Computed values

Compound  Space group  System  Functional  Remark  Result
structurally rearranged OH-functionalized amorphous Al2O3 surface following OH-to-Br ligand exchange at 3.6 nm⁻²  -  reaction OH(surface) + HBr(g) → Br(surface) + H2O(g), 1.11 nm² cell  rev-vdW-DF2//r2SCAN+rVV10  not checked against measurements; a rebuilt layer, which a real surface needn't reach; one patch of a glass that a learned potential made  coverage-averaged reaction energy, 0 → this coverage -0.08 eV; mean energy of reaction for raising the coverage from 1.8 per nm² to this value -0.10 eV
amorphous In-Ga-Zn oxide (In:Ga:Zn = 1:1:2)  -  O atom (neighbours Zn at 1.93 Å (which has 4 O), Zn at 2.01 Å (4 O), Zn at 2.03 Å (4 O), In at 2.11 Å (5 O)), defect-free, quenched sample 2  HSE06 ΔSCF on r2SCAN geometries  not checked against measurements; a learned potential made the glass  EB(O 1s) − ⟨EB(O 1s, defect-free film)⟩ 0.26 eV
first intermediate in the aqueous cleavage of the Ge-O bond of Ge(OH)3-OGeH3 (a cluster model of GeO2) by H2O2 (keeping its O-O bond)  -  3 further explicit waters, etchant at 1 mol/L, associative path; at this point: adduct  ωB97M-V/SMD//B3LYP-D4  -  Ge-O Wiberg bond order (bond to the leaving group) 0.73; intrinsic atomic orbital (IAO) charge on the Ge center 1.74 e; q_IAO(leaving O) -0.92 e
Al2Ti  Cmmm, #65  Cl at the Al position, the 2b Al site, with the a axis shorter than b  PBEsol  not checked against measurements  E_f − E_f,min for Cl sites, Al-rich limit bounded by zero native defect formation energy 1.66 eV; E_f − E_f,min for Cl sites, Ti-rich limit bounded by zero native defect formation energy 0.00 eV; relative formation energy of Cl (most stable site = 0) at chemical potentials midway between the two limits 0.56 eV
reaction Al(C2H5)2(Cp)* → Al(C2H5)(Cp)* + C2H5* on Al/Sc-terminated Al3Sc(111)  -  -  harmonic transition-state theory on RPBE//rev-vdW-DF2  -  base-10 logarithm of the per-site reverse rate constant in s⁻¹ at 300 °C and unit coverages 6.7; log10 of the reactive sticking coefficient at 300 °C -11.8
amorphous In-Ga-Zn-O (In:Ga:Zn = 2:2:1)  -  In atom (bonded to 6 O; 3.01 Å from the defect) at interstitial H (charge -1; as H on metal; nearest metals Ga at 1.7 Å, Zn at 1.7 Å, In at 3.0 Å, Ga at 3.0 Å and In at 3.2 Å)  r²SCAN  not checked against measurements; a learned potential made the glass; usually not the lowest form at this charge; includes a lasting rearrangement of the glass; without the cell's charged background, about 0.2 eV higher per unit of positive charge; with the core hole its sign may differ  In 1s binding energy shift in the initial-state approximation, relative to the In mean in the pristine film 0.01 eV; ΔEB(In 1s, initial state) with respect to the same site in the defect-free cell 0.07 eV
otherwise H-passivated Si(001)-2×1 surface  -  reaction NH3(g) → NH2* + H* (dissociative adsorption) at neighbouring atoms of two dimers in one row (bare Si and bare Si), 2.36 nm² cell  HSE06-D3(BJ)//r2SCAN+rVV10  not checked against measurements  adsorption energy of the reactant before it reacts (negative values mean binding) -1.39 eV; reaction energy ΔE, separated reactants → product -2.47 eV
the gas-phase silylation WO2Cl2 + Si2H6 → WO2(SiH3)Cl + SiH3Cl  -  -  ωB97M-V//ωB97X-D3(BJ)  not checked against measurements  enthalpy change from reactants to products at 298 K 20.2 kJ mol⁻¹; ΔrG(100 °C, 1 bar) 15.4 kJ mol⁻¹; ΔrG(200 °C, 1 bar) 14.5 kJ mol⁻¹; ΔrG(300 °C, 1 bar) 13.7 kJ mol⁻¹; ΔrG(400 °C, 1 bar) 13.0 kJ mol⁻¹